1. LiInSi in F-43m: HSE06 hybrid DFT calculated lowest direct bandgap 1.347 eV
2. ScInAlN3 in P3m1: HSE03 calculated lowest direct bandgap 3.307 eV